DFT results

rev-vdW-DF2 gives Al/Rh-terminated RhAl(110) with one Rh atom 4.3 Å below the surface replaced by Cu (remark: this method missed its lab check on pure metals) an E_f(Cu_Rh) with respect to solid Cu and Rh of 1.98 eV. rev-vdW-DF2 predicts that a single substitutional I impurity in the surface plane of Ti(0001) (I shifts off the site during geometry optimization) (remark: this method missed its lab check on pure metals; magnetic, but relaxed without spin; metastable, as a structure with a displaced host atom lies lower) has a reaction energy for substituting I for Ti, consuming HI(g) and yielding ½ H2(g) and Ti(s) of -2.36 eV. r2SCAN+rVV10 on rescaled rev-vdW-DF2 geometries predicts that Sb in place of one Ir atom 4.4 Å below the Al/Ir-terminated IrAl(110) surface (remark: the same calculation in rev-vdW-DF2 missed its lab check on pure metals) has a reaction energy of Sb-for-Ir substitution by SbH3 gas, with 3/2 H2(g) and solid Ir as by-products of 3.81 eV. rev-vdW-DF2 predicts that Co/Si-terminated CoSi2(110) with one Si atom 3.8 Å below the surface replaced by Cl (remark: this method missed its lab check on pure metals) has a reaction energy for substituting Cl for Si, consuming HCl(g) and yielding ½ H2(g) and Si(s) of 3.02 eV.